First-principles data

Formula; Space group; Case; Method; Remark; Result
β-Si3N4(0001) with 6.0 NH2 and 6.0 NH per nm²; -; "band of the bend of CH bonded to two C and Ru (the 6th highest in wavenumber of 7 such; 2 modes per cell) at the reacting site after the step Ru(chd)(CO)3 → Ru(chd)(CO)2* + CO (chd = 1,3-cyclohexadiene), 1.5 nm² cell"; rev-vdW-DF2; "such values missed their lab check in r2SCAN+rVV10; the product may have lower forms"; harmonic band position averaged over modes with intensities as weights 907 cm^-1
gaseous GeCl2(NMe2)2; -; name: dichlorobis(dimethylamino)germane; G0W0@ωB97X-D3(BJ)//ωB97X-D3(BJ); -; "BE of occupied level 13 (levels counted from the highest, degeneracies grouped) 15.9 eV; BE of occupied level 14 (levels counted from the highest, degeneracies grouped) 16.4 eV; BE of occupied level 15 (levels counted from the highest, degeneracies grouped) 17.8 eV"
alpha-quartz silica; -; magnesium–fluorine defect pair (MgSi–FO), total spin moment of 0 μB in the +1 charge state and 1 μB in the 0 charge state; HISS; it has rearranged away from the named sites; "generalized coordinate change ΔQ, charge states +1/0 13.60 amu^½ Å; largest atomic displacement between the +1 and 0 charge states 1.65 Å"
rearranged form of amorphous Al2O3 with F; -; recoil ejection of AlF from the surface, kick along the outward normal to the group AlF as a whole with ligands that it shared with its neighbours, which has 3 Al-O and 1 F-Al bonds to the surface and whose Al lies 2.74 Å below the highest atom, 1.11 nm² cell at 0 K, one trajectory after a recoil of 20.1 eV, the departing fragment being the kicked atoms with any ligands that hung on them, less any that have broken away; r²SCAN molecular dynamics; a learned potential made the glass; "vertical rise of the escaping fragment at 57.46 fs 3.54 Å; vertical rise of the escaping fragment at 72.03 fs 4.01 Å; vertical rise of the escaping fragment at 97.56 fs 4.52 Å; vertical rise of the escaping fragment at 132.38 fs 5.02 Å"
amorphous In-Ga oxide (In:Ga = 2:1); -; "O atom (bonded to 3 In and 1 Ga; 2.64 Å from the defect) at interstitial H (charge -1; as H on metal; nearest metals In at 1.8 Å, In at 2.0 Å, Ga at 2.7 Å, In at 3.5 Å and In at 3.6 Å)"; HSE06 on r²SCAN geometries; "such values missed their lab check; a learned potential made the glass; usually not the lowest form at this charge; includes a lasting rearrangement of the glass"; electric quadrupole coupling constant C_Q of the O-17 nucleus 1.12 MHz
In-Ga-Zn oxide (amorphous, 3:1:1 metal atomic ratio); -; "In atom (bonded to 5 O; 2.43 Å from the defect) at interstitial H (charge -1; as a hydroxyl; nearest metals In at 2.4 Å, In at 2.7 Å, In at 2.7 Å, In at 3.0 Å and Ga at 3.2 Å)"; LAK on r²SCAN geometries; "such values missed their lab check, which had only other elements; a learned potential made the glass; the structure isn't a minimum in HSE06; it may ionize in a larger cell; metals trap two of the electrons, and in HSE06 such forms are almost never as stable as charge +1"; ¹¹⁵In NQCC (C_Q) -251 MHz
Cl-terminated (-111) surface of monoclinic HfO2 with 9.2 Cl atoms per nm²; -; reaction Hf(CF3COO)* + Cl* + CF3COOH(g) → Hf(CF3COO)2* + HCl(g) at a top Hf atom (originally bonded to 4 O and 3 Cl), lateral cell area of 1.31 nm²; r²SCAN+rVV10; "not checked against measurements; includes the strain of a crowded layer; may include a rearrangement of the surface"; ΔE_uptake of the ligand -0.55 eV
O diffusion along the Σ11 (113)[1-10] symmetric tilt grain boundary in bcc Mo; -; -; GGA-PBEsol; "the same calculation in r2SCAN missed its lab check; the path in the bulk is nearly flat, and its top is unsure"; "minimum activation energy over directions, referenced to bulk diffusion 0.58 eV; segregation-corrected activation energy difference, Q_gb + E_seg − Q_bulk (easiest direction) -1.82 eV"
Mo substituting for Cu at the Σ5 (310)[001] symmetric tilt grain boundary in θ-CuAl2; -; areal solute density 1/0.91 nm⁻²; GGA-PBEsol; "not checked against measurements; a lower, rearranged form isn't counted; may depend strongly on the coverage"; free-surface minus interface segregation energy per solute atom (Rice-Wang, negative = embrittling), with the most stable site on either fracture surface -0.17 eV
In-Zn-O in the amorphous phase (In:Zn at. ratio 1:2); -; "O atom (bonded to 2 In and 2 Zn; to 1 In and 3 Zn without the defect; 2.90 Å from the defect) at interstitial H (charge -1; as a hydroxyl; nearest metals Zn at 2.3 Å, Zn at 2.5 Å, In at 2.6 Å, In at 2.6 Å and In at 2.8 Å)"; HSE06 on r²SCAN geometries; "such values missed their lab check; a learned potential made the glass; it may ionize in a larger cell; metals trap two of the electrons, and in HSE06 such forms are almost never as stable as charge +1; includes a lasting rearrangement of the glass"; electric quadrupole coupling constant C_Q of the O-17 nucleus -3.17 MHz
the reaction CH3OH* → CH3* + OH* on Al/Cu-terminated η2-CuAl(001) (axes b < c < a); -; -; RPBE//rev-vdW-DF2; -; "E_a from the adsorbed reactant 1.20 eV; transition-state energy relative to the gas-phase reactant 0.75 eV"
titanium carbide (TiC); Fm-3m; tin substituting for titanium (SnTi); optB86b-vdW on r²SCAN geometries; not checked against measurements; Sn impurity formation energy, referenced to bulk Sn and bulk Ti 6.62 eV
wurtzite aluminum nitride; P6_3mc; chromium substituting for aluminum (CrAl), charge +1, spin 1, about C3v symmetry, nucleus: N with 1 Cr at 1.89 Å and 3 Al at 1.93 Å, 1.89 Å from the atom with the most spin; r²SCAN on HSE06 geometries; in a test radical the isotropic part was over 25% off the all-electron value; "isotropic hyperfine parameter A_iso of ¹⁴N -2.23 MHz; ¹⁴N anisotropic hyperfine constant b (A∥ = a + 2b) -0.99 MHz"
amorphous In-Zn oxide (In:Zn = 1:1); -; "O atom (bonded to 3 In and 1 Zn; 2.84 Å from the defect) at interstitial H (charge -1; as a hydroxyl; nearest metals In at 2.5 Å, In at 2.7 Å, In at 2.8 Å, In at 2.8 Å and In at 3.1 Å)"; r²SCAN; "such values missed their lab check; a learned potential made the glass; it may ionize in a larger cell; metals trap two of the electrons, and in HSE06 such forms are almost never as stable as charge +1; the sign means little, as η is near 1"; "electric quadrupole coupling constant C_Q of the O-17 nucleus 1.21 MHz; EFG asymmetry parameter η 0.97"
clean NiAl(110) surface; -; ordered monolayer of the thiol C6H5F9S (R-SH → RS* + ½ H2, R = 1H,1H,2H,2H-perfluorohexyl), 2.89 molecules per square nanometre, with 1 in the computational cell; rev-vdW-DF2; "this kind of calculation missed its lab check; such changes were mostly too negative"; work-function modification Δϕ due to the coating -0.11 eV
Σ13 (001) twist grain boundary in fcc Ir; -; -; r²SCAN + Landauer transport; this method missed its lab check; "ASR (area-specific resistance) 0.620 fΩ m²; average reflection probability R 55.7 %; Landauer conductance per unit area 0.8981 ×10¹⁵ S/m²"
In-Ga-Zn oxide (amorphous, 2:3:1 metal atomic ratio); -; "Ga atom (bonded to 4 O; 2.40 Å from the defect) at interstitial H (charge -1; as H on metal; nearest metals Ga at 1.5 Å, Ga at 2.4 Å, Ga at 2.8 Å, Ga at 3.1 Å and Ga at 3.3 Å)"; r²SCAN; "such values missed their lab check; a learned potential made the glass; usually not the lowest form at this charge; includes a lasting rearrangement of the glass"; "⁷¹Ga quadrupole coupling C_Q (eQV_zz/h) 19.1 MHz; EFG asymmetry parameter η 0.87"
wz-ZnO with a cation-site Be concentration of 25%; -; (0001) film under -1% biaxial strain, one quasirandom Zn36Be12O48 supercell, lowest of the unconstrained polarization-reversal paths found, 48 f.u. reversed; r²SCAN+rVV10; -; "transition-state cell volume normalised by the number of cation sites 21.10 Å^3; c/a ratio at the transition state 1.704; calculated bandgap (at the transition state) 2.06 eV"
perovskite BaZrO3 with 2 substitutional Nb_Zr and 1 V_Ba in 8 formula units; -; lowest-energy arrangement among those sampled, no residual stress, space group R-3m, pseudocubic axes a ≤ b ≤ c, single domain, 0 K, constant-strain conditions; r²SCAN+rVV10 with PBEsol's Born charges and ε∞; this method missed its lab check; "isotropic average of the static dielectric tensor 77.1; ε_s along a 77.1; static permittivity ε_b 77.1; static dielectric tensor component ε_cc 77.1"
amorphous InGaZnO4; -; reaction Ga-O + NH3 → Ga-NH2 + H-O of one molecule with one Ga-O bond, at one 1.84 Å bond picked as typical, with the attacked Ga bonded to 4 O, and the leaving O to 2 Ga and 1 Zn at angles of 111° and 113° to the bond, before the molecule comes; r²SCAN+rVV10; a learned potential made the glass; "net atomic charge on the attacked Ga (Bader) 1.89 e; q_Bader(leaving O) -1.28 e"
Hf(NH3)Cl2* → Hf(NH3)Cl* + Cl* on Hf/N-terminated HfN(100); -; -; optB88-vdW//rev-vdW-DF2; the same calculation in rev-vdW-DF2 missed its lab check; E_a from the adsorbed reactant 0.90 eV
Ta_Ni in a-Ni50Ta50; -; mean across local environments, one per site; PBEsol on r²SCAN geometries; "not checked against measurements; a learned potential made the glass; only 2 sites gave a value; sites were chosen for an easy hop of the host's atom"; binding energy with an adjacent nickel vacancy, positive when binding is favorable 0.24 eV
F dopant at the O site of amorphous Ga-Zn-O with cation ratio Ga:Zn = 2:1; -; O site, d(Ga–O) = 1.85, 1.90, 1.90 Å in the defect-free cell; HSE06 (relaxed in HSE06); "a learned potential made the glass; not checked against measurements; one site in one model"; Fermi level, counted upwards from the conduction band minimum, at which the ion takes two electrons and parts into a neutral O vacancy and a distant ion (charge +1) -0.12 eV
a-Hf2Si2O5N2; -; reaction Hf-O + H2 → Hf-H + H-O of one molecule with one Hf-O bond, single typical site: bond length 2.33 Å, Hf under attack with 5 O and 2 N neighbors, departing O with 1 Si and 2 Hf neighbors at 87° and 108° to the bond; transition-state theory on r²SCAN+rVV10; "not checked against measurements; a learned potential made the glass; the search is unsure in glasses with a metal; the attacked bond doesn't fully break; no tunnelling or back reaction"; "log10(r/s⁻¹) for the per-bond rate r at 400 °C and an equilibrium gas pressure of 1 bar -6.9; log10(r/s⁻¹) for the per-bond rate r at 900 °C and an equilibrium gas pressure of 1 bar -1.3"
clean GaAs(110); -; N atom (bonded to 2 C and Hf, and to Ga of the surface) of intact adsorbed HfCp(NMe2)3, at a coverage of 0.74/nm²; PBEsol ΔSCF on r²SCAN+rVV10 geometries; its lab check passed, but had no case like this; N 1s binding energy (referenced to the vacuum level of the adsorbate-free surface, calibrated to one measured line) 403.60 eV
indium phosphide (InP); F-43m; Fe substituting for In at the (111) coherent twin boundary, rotation twin, q = 0, ΔE = E(defect at twin) − E(defect in bulk); r²SCAN (VASP); not checked against measurements; "relative energy of the site in a hexagonally stacked layer 1.3 Å from the fault centre towards the anion-terminated face -0.004 eV; E_site at d = 2.1 Å from the fault center (cation-face side, cubic layer) 0.005 eV; site energy at 4.7 Å from the fault center toward the anion face (cubic stacking) -0.001 eV; E_site at d = 5.6 Å from the fault center (cation-face side, cubic layer) 0.002 eV"
gaseous Zr(iPr)(OMe)3; -; name: isopropyltrimethoxozirconium; G0W0@ωB97X-D3(BJ)//ωB97X-D3(BJ); not checked against measurements; "BE of occupied level 7 (levels counted from the highest, degeneracies grouped) 13.2 eV; BE of occupied level 8 (levels counted from the highest, degeneracies grouped) 13.6 eV; BE of occupied level 9 (levels counted from the highest, degeneracies grouped) 14.4 eV; BE of occupied level 10 (levels counted from the highest, degeneracies grouped) 14.8 eV; BE of occupied level 11 (levels counted from the highest, degeneracies grouped) 15.0 eV; BE of occupied level 12 (levels counted from the highest, degeneracies grouped) 15.3 eV"
4H-silicon carbide; P6_3mc; titanium–chlorine defect pair (TiSi–ClC), 4H polytype, charge +2, spin 1/2, on the quasi-cubic site of C and the quasi-cubic site of Si, about Cs symmetry, nucleus: Ti with 4 C at 1.96 to 2.34 Å, 1 Cl at 2.42 Å and 1 Si at 2.62 Å, part of the defect and with the most spin; PBEsol on HSE06 geometries; "transition-metal guests' couplings missed their lab check; the orbital term is left out, and may be large"; dipolar hyperfine constant T for ⁴⁷Ti (A∥ = a_iso + 2T) 8.30 MHz
In-Ga-O in the amorphous phase (In:Ga at. ratio 1:5); -; O atom (neighbours Ga at 1.89 Å (which has 4 O), Ga at 1.95 Å (5 O), In at 2.31 Å (6 O), In at 2.57 Å (6 O)), pristine, quenched model 7, 1 eV broadening, energies calibrated against the measured ZnO peak; r²SCAN with a full core hole; "such values missed their lab check; a learned potential made the glass"; "onset energy of the oxygen K-edge NEXAFS spectrum at the 0.25 Mb level 532.35 eV; O K-edge XAS centroid (528–548 eV) 538.57 eV; energy position of peak 1 of 3 in the O K-edge X-ray absorption near-edge structure 533.6 eV; photon energy of O K-edge absorption peak 2 of 3 540.5 eV; E_peak (O K-edge absorption, peak 3 of 3) 544.5 eV"
porous OSG (SiCOH) with CH3/Si = 2/3 (Si27C18O45H54 cell); -; reaction Si-CH3 + HBr → Si-Br + CH4 of one molecule with one Si-CH3 bond, one bond chosen as representative, 1.84 Å long, coordination 3 O + 1 C at the attacked Si and 3 H + 1 Si at the leaving C, angles to the bond at that C 110°, 111°, 111°; transition-state theory on r²SCAN+rVV10; "not checked against measurements; the glass is a bond-switching model; may be several orders of magnitude too high; no tunnelling or back reaction"; "log10 of the rate constant in s⁻¹ from the pre-reaction complex at 25 °C -19.6; log10(r/s⁻¹) for the per-bond rate r at 25 °C and an equilibrium gas pressure of 1 bar -21.0"
the transition state of the gas-phase abstraction Al(N(CH3)2)3 + CH3 → Al(CH3NCH2)(N(CH3)2)2 + CH4; -; doublet path; ωB97X-D3(BJ); -; "absolute frequency of the imaginary mode 1464 cm^-1; Hirshfeld charge of the first reactant fragment 0.06 e; spin density summed over the first reactant's atoms 0.45"
titanium nitride (TiN); Fm-3m; ordered alloy formed by replacing 1 out of every 8 N atoms with O, neutral Ti8N7O cell of symmetry Fm-3m, in tension along [100], other stresses relaxed; GGA-PBEsol; "not checked against measurements; earlier instabilities weren't tested; the pure host has one before its peak"; "ideal tensile strength (first maximum of the true stress) 30.8 GPa; engineering strain corresponding to the ideal tensile strength 12.5 %; relative change in ideal tensile strength (ITS) compared with the undoped material -7.4 %"